{"formula": "Al3Ru", "sg": "Pm-3n", "xc": "DFT-HSE06", "V/N [Å^3/atom]": 14}
{"formula": "AgEuFTe", "sg": "P4/nmm", "xc": "DFT-r2SCAN", "V/N [Å^3/atom]": 22}
{"formula": "Mo2Ta3", "sg": "R-3m", "xc": "optB88-vdW", "V/N [Å^3/atom]": 17}
{"formula": "SrCaMgAsSb", "sg": "Cmc21", "xc": "MS1", "V/N [Å^3/atom]": 30}
{"formula": "HfMoN", "sg": "P4/nmm", "xc": "SG4", "V/N [Å^3/atom]": 13}
{"formula": "Al4PAs3", "sg": "Amm2", "xc": "DFT-PBEsol", "V/N [Å^3/atom]": 22}
{"formula": "GaHf4Si", "sg": "I422", "xc": "SevenNet-0 (machine-learned potential)", "V/N [Å^3/atom]": 19}
{"formula": "Sr2Mg2SiGe", "sg": "P4mm", "xc": "DFT-HSE06", "V/N [Å^3/atom]": 26}